Simulation summary

Compound	Symmetry	Functional	Remark	Formation energy referenced to the Amm2 phases of CaLaGeSn and BaLaGeSn [meV per atom]
BaCa2La3Ge3Sn3	C2	HSE03	doubtful: it includes the strain energy of another functional's geometry	13.93